Calculations on an inhibitor layer of methanethiol (bound by MeSH → CH3S* + ½ H2) on bare (110) face of molybdenum (1.54 nm² cell) with rev-vdW-DF2//r²SCAN+rVV10 (remark: r2SCAN+rVV10 missed its lab check on layers' densities and losses; its electronic state is in doubt) yield a ΔE per molecule added, θ = 0 → 0.7 nm⁻² of -2.56 eV, a ΔE per molecule added, θ = 0.7 → 1.3 nm⁻² of -2.50 eV, a ΔE per molecule added, θ = 1.3 → 2.6 nm⁻² of -2.48 eV, a ΔE per molecule added, θ = 2.6 → 3.3 nm⁻² of -2.50 eV, a ΔE per molecule added, θ = 3.3 → 4.6 nm⁻² of -2.26 eV and a ΔE per molecule added, θ = 4.6 → 5.2 nm⁻² of -2.02 eV. With r²SCAN+rVV10, we obtain for an inhibitor layer of butanethiol (bound by BuSH → C4H9S* + H*) on bare amorphous HfO2 (1.19 nm² cell) (remark: this method missed its lab check on layers' densities and losses; one more molecule would fit; one patch of a glass that a learned potential made) a ΔE per molecule added, θ = 0 → 0.8 nm⁻² of -2.28 eV and a ΔE per molecule added, θ = 0.8 → 1.7 nm⁻² of -1.77 eV. Calculations on an inhibitor layer of phenylphosphonic acid (bound by PhPO3H2 → PC6H6O3* + ½ H2) on bare (111) face of copper (1.48 nm² cell) with optB88-vdW//r²SCAN+rVV10 (remark: r2SCAN+rVV10 missed its lab check on layers' densities and losses) yield a ΔE per molecule added, θ = 4 → 4.7 nm⁻² of -1.28 eV and a ΔE per molecule added, θ = 4.7 → 5.4 nm⁻² of 1.48 eV. Calculations on an inhibitor layer of 1-hexene (bound by BuCHCH2 + H* → C6H13*) on amorphous SiO2 with 4.1 OH per 100 Å² of surface (1.45 nm² cell) with HSE06-D3(BJ)//r²SCAN+rVV10 (remark: r2SCAN+rVV10 missed its lab check on layers' densities and losses; one patch of a glass that a learned potential made; the slab has a lower form; this layer may not form) yield a ΔE per molecule added, θ = 0 → 0.7 nm⁻² of -1.37 eV, a ΔE per molecule added, θ = 0.7 → 1.4 nm⁻² of -1.16 eV, a ΔE per molecule added, θ = 1.4 → 2.1 nm⁻² of -1.17 eV, a ΔE per molecule added, θ = 2.1 → 2.8 nm⁻² of -1.03 eV, a ΔE per molecule added, θ = 2.8 → 3.4 nm⁻² of -0.84 eV and a ΔE per molecule added, θ = 3.4 → 4.1 nm⁻² of 0.01 eV. With rev-vdW-DF2//r²SCAN+rVV10, we obtain for an inhibitor layer of chlorotrimethylsilane (bound by SiMe3Cl → SiC3H8Cl* + ½ H2) on bare (0001) face of ruthenium (1.57 nm² cell) (remark: r2SCAN+rVV10 missed its lab check on layers' densities and losses) a ΔE per molecule added, θ = 0 → 0.6 nm⁻² of -0.69 eV. With optB88-vdW on rev-vdW-DF2 geometries, we obtain for an ordered monolayer of the thiol C10H5F17S (R-SH → RS* + H*, R = 1H,1H,2H,2H-perfluorodecyl, H* on a surface anion) on alpha-phase Al2O3 with a clean exposed (0001) plane (remark: not checked against measurements; a small difference, which magnifies errors) a ΔE per added molecule (2.56 → 3.41 molecules/nm², ΔE < 0 favorable) of -2.0 eV. With r²SCAN+rVV10, we obtain for an inhibitor layer of acetone (bound by acetone → C3H5O* + ½ H2) on bare (110) face of tungsten (1.48 nm² cell) (remark: this method missed its lab check on layers' densities and losses) a ΔE per molecule added, θ = 0 → 0.7 nm⁻² of -2.08 eV, a ΔE per molecule added, θ = 0.7 → 1.3 nm⁻² of -2.12 eV, a ΔE per molecule added, θ = 1.3 → 2 nm⁻² of -2.15 eV, a ΔE per molecule added, θ = 2 → 2.7 nm⁻² of -2.35 eV, a ΔE per molecule added, θ = 2.7 → 4 nm⁻² of -1.23 eV and a ΔE per molecule added, θ = 4 → 4.7 nm⁻² of -0.75 eV.